DFT results

An O atom (bonded to 2 Si at 1.60 to 1.73 Å with an angle of 159°; 3.3 Å from the defect's centre; at the Si/SiO2 interface at the channel's upper face) at interstitial H (charge -1; 0.4 Å into the Si from the Si/SiO2 interface at the channel's upper face) in a stack of HfO2/SiO2 on Si(001) was studied in r2SCAN ΔSCF on HSE06 geometries (remark: atoms' shifts narrowly missed their lab check; one small model of the interface), where its core-level O 1s binding-energy shift (relative to the mean line inside the amorphous SiO2 on the channel's upper face without the defect) equals -2.27 eV.
the reaction C2* → 2 C* on Si/Ti-terminated C54-TiSi2(131) (axes a < b < c) was studied in RPBE//rev-vdW-DF2 (remark: the saddle has no imaginary mode on a rigid slab; the surface itself rearranges; a much lower path may exist), where its activation barrier from the adsorbed reactant equals 1.74 eV.